Computed values

* orthorhombic TiTa2C3(010) surface in Immm, 8.9 Å thick: DFT (PBE) density of states within about 0.2 eV of the Fermi energy 0.258 states/eV per atom
* rhombohedral BiLiO3(11-20) surface in R-3c, 8.2 Å thick: DFT-LDA ionisation energy 7.39 eV
* monoclinic SnSi2O6 in C2, Va(Sn)[0], periodic cell with 36 atoms: DFT (PBEsol) average outward displacement of the defect's nearest neighbors 0.031 Å, maximum change in position of a host atom 0.260 Å
* monoclinic Al9Ta2Ti in C2/m: DFT (PBEsol) volume per atom 15.6 Å^3/atom
* rhombohedral TaScC2(11-20) surface in R-3m, 9.5 Å thick: DFT-LDA density of states within about 0.2 eV of the Fermi energy 0.304 states/eV per atom
* hexagonal CuAl in P-6m2, Co(Cu), 1 out of 18: DFT (PBEsol) density of states within about 0.4 eV of the Fermi energy 0.222 states/eV per atom
* Ga4AlP5 in I-4m2: MACE-MPA-0+D3(BJ) (machine-learned potential) B0 87 GPa
* orthorhombic Cu5Ni(010) surface in Cmmm, 15.9 Å thick: optB88-vdW (remark: doubtful: it includes the strain energy of another functional's geometry) surface energy per unit area 1.84 J m⁻²
* rhombohedral MgGaInO4(11-20) surface in R3m, 6.7 Å thick: PBE0 calculated band gap 4.10 eV
* zinc-blende AlN, Zn(Al), dopant: Zn, 12.5%: HSE06+D3(BJ) calculated largest eigenvalue gap in the neighborhood of the Fermi level 3.642 eV, calculated HOMO-LUMO energy gap ΔEHL 0.000 eV, net spin magnetisation per cell 1 μB, maximum site-projected spin moment 0.182 μB [experiment: undoped AlN (zincblende, F-43m): band gap = 5.4 eV (298 K)]
* C54 TiGe2(010) surface in Fddd, 8.5 Å thick: r2SCAN+rVV10 density of states within about 0.2 eV of the Fermi energy 0.479 states/eV per atom
* Pb4Se3S, 2D slab: DFT-LDA E_vac − E_CBM 3.56 eV
* In2AlP2Sb in Imm2, (100) surface, 10.5 Å film: PBEsol+D3(BJ) ionisation energy 4.84 eV
* cubic Pb6SrBa in Fm-3m: PBE+D3(BJ) B0 37 GPa
* AlGaTeSe, sheet: DFT (PBE) average nearest-neighbor distance ⟨dNN⟩ 2.535 Å, vertical distance between the top and bottom atoms 4.948 Å, a-axis length 6.879 Å, mean Al–neighbor distance (4 nearest neighbors) 2.568 Å, mean Ga–neighbor distance (4 nearest neighbors) 2.589 Å
* orthorhombic ZnCdSe2(010) surface in Pmc21, 21.6 Å thick: r2SCAN meta-GGA average nearest-neighbor distance ⟨dNN⟩ 2.501 Å, film thickness (nucleus to nucleus) 19.66 Å, min. internuclear distance 2.456 Å
* Ti4S4TeSe3, P(Se) in a sheet, 1 out of 9: DFT-LDA (remark: doubtful) WF 5.64 eV
* trigonal ZnMgO2 in P3m1, Ga(Zn) (site 2 of 2), dopant: Ga, 25%: DFT (PBEsol) calculated HOMO-LUMO energy gap ΔEHL 0.000 eV
* trigonal ZrHfN2 in P-3m1, Ti(Hf), 1 out of 8: PET-MAD-S 1.6 (machine-learned potential) substitution energy 0.30 eV
* monoclinic MoW3S6Se2 in Cm, S(Se)[0] (next to 3 W), periodic cell with 36 atoms: HSE06@PBE calculated largest eigenvalue gap in the neighborhood of the Fermi level 1.277 eV, calculated HOMO-LUMO energy gap ΔEHL 1.277 eV
* orthorhombic VTaIn2O8 in Amm2: DFT (PBE) (remark: doubtful) effective mass of electrons 2.25 m_e
* orthorhombic Mo2WSi6 in Immm: DFT (PBE) density of states within about 0.2 eV of the Fermi energy 0.082 states/eV per atom
* trigonal SnGe2SSe2(11-20) surface in P3m1, 7.9 Å thick: DFT (PBEsol) average nearest-neighbor distance ⟨dNN⟩ 2.542 Å, film thickness (nucleus to nucleus) 6.105 Å, min. internuclear distance 2.450 Å
* trigonal Cd2ZnMg3Te6 in P31m: DFT (PBE) reciprocal of the direction-averaged inverse hole effective mass 0.285 m_e